Simulation summary

Task: estimate the r2SCAN result for PbZrS3 (Pnma).
Answer: elastic constant (C44) 13.9 GPa, elastic constant (C55) 16.2 GPa and elastic constant (C66) 28.6 GPa

Q: What does r2SCAN give for La2C2Se (C2/c)?
A: The elastic constant (C46) is -20.6 GPa.

Q: What does r2SCAN+rVV10 give for C₄H₁₄ClErO₉ (C2/c)?
A: The elastic constant (C44) is 13.0 GPa, the elastic constant (C55) is 16.1 GPa, the elastic constant (C66) is 28.4 GPa, the elastic constant (C15) is -1.2 GPa, the elastic constant (C25) is 9.5 GPa and the elastic constant (C35) is -8.0 GPa.

Task: estimate the r2SCAN result for Zr3GeSi (Cmmm).
Answer: elastic constant (C44) 104 GPa, elastic constant (C55) 105 GPa and elastic constant (C66) 106 GPa

Task: estimate the r2SCAN result for ZnScInS₃ (Cmcm).
Answer: elastic constant (C44) 2.3 GPa, elastic constant (C55) 34.2 GPa and elastic constant (C66) 13.2 GPa

Task: estimate the r2SCAN result for BaAg2CuF6 (P21/c).
Answer: elastic constant (C46) 6.8 GPa

Task: estimate the r2SCAN result for Y₃CrAl₃Si₂ (P-62m).
Answer: elastic constant (C11) 169 GPa, elastic constant (C12) 39.7 GPa, elastic constant (C13) 56.5 GPa, elastic constant (C33) 178 GPa and elastic constant (C44) 91.5 GPa

Task: estimate the r2SCAN+U result for AgMnO₃ (P-1).
Answer: elastic constant (C44) 34.3 GPa, elastic constant (C55) 58.0 GPa, elastic constant (C66) 69.0 GPa, elastic constant (C14) 2.3 GPa, elastic constant (C15) -7.2 GPa and elastic constant (C16) 18.8 GPa